Task: estimate the GGA-PBEsol result for Hf2O6PbSr (P4/mmm) (P = 6 GPa).
Answer: computed minimum vertical band gap 3.315 eV

Task: estimate the SevenNet-0 (machine-learned potential) result for CaVS3 (Cmc21).
Answer: V/N 20.9 Å^3/atom

Q: What does HSE06 give for Na2SiSrTe4 (I222)?
A: The computed energy band gap is 1.87 eV.

Task: estimate the GGA-PBEsol result for GeMn16Sn (C2/m).
Answer: Debye temperature from elastic constants 528.3 K

Q: What does BEEF-vdW give for AsLa2Se (Pmmn)?
A: The DOS near E_F (about ±0.4 eV) is 0.538 states/eV per atom.

Q: What does HLE16 give for AlAsO4 (C2221) (-3% isotropic strain within the (001) plane)?
A: The average electron effective mass is 0.89 mₑ.

Task: estimate the GGA-PBEsol result for CoHf3Sb2Zr3 (P-62m).
Answer: lowest zone-center optical phonon frequency (negative if imaginary) 88.93 1/cm

Task: estimate the GGA-PBEsol result for Pt4Co4Al (I4/mmm).
Answer: total magnetic moment per atom 0.85 μ_B/atom

Q: What does LDA give for high quartz (O2Si) (uniaxial strain ε = +1.6% along [0001])?
A: The strain-induced change in total energy is 1.020 meV per atom and the applied uniaxial stress (σ > 0 for tension) is 1.603 GPa.

Task: estimate the GGA-PBEsol result for Fe5Pd4Ru (Cmmm).
Answer: largest Fe–ligand distance in the first coordination shell 2.703 Å

Q: What does GGA-PBEsol give for Mn2SnW3 (Cmmm)?
A: The total magnetic moment per atom is 0.31 μ_B/atom.

Q: What does r²SCAN give for cubic antiperovskite Ca3GeO (Pm-3m) (P = 4 GPa) (remark: doubtful: two programs disagree under PBEsol)?
A: The Im(ñ) at 193 nm is 1.586.